## Ni4PtSc5 in P4/mmm
MACE-MPA-0 (machine-learned potential) results
remark: without LO-TO splitting
top optical phonon: 232 cm-1

## Ta2HfV2C5 in R3m, neutral vanadium vacancy (site 1 of 2), 40-site supercell
r²SCAN-L results
density of states within about 0.4 eV of the Fermi level: 0.350 states/eV per atom

## TiMnInS3 in Cmcm, neutral indium-on-titanium antisite defect, 36-site supercell
r2SCAN results
remark: not the ground state
density of states within about 0.4 eV of the Fermi level: 0.396 states/eV per atom
spin polarisation near the Fermi level: -43.97 %
net spin moment of the cell: 20.99 μB
largest spin moment on one atom: 3.634 μB

## NiAs-type MgSe in P63/mmc, neutral Mg vacancy, 36-atom cell, Se-rich
r2SCAN results
defect formation energy: 1.8 eV

## Hf2TiC2N in P3m1, neutral carbon vacancy (next to 3 Hf and 3 Ti), vs. pure elements, 24 atoms/cell
r2SCAN results
defect formation energy: 1.9 eV

## InPdPtLa in R3m
HSE06 results
density of states within about 0.4 eV of the Fermi level: 0.421 states/eV per atom

## Al2AgNi in P4/mmm, (110)-oriented surface, slab thickness = 10.2 Å
TM results
work function: 4.7 eV

## RuTi2 in Cmcm, (110)-oriented surface, slab thickness = 8.9 Å
PBEsol results
density of states within about 0.2 eV of the Fermi level: 0.986 states/eV per atom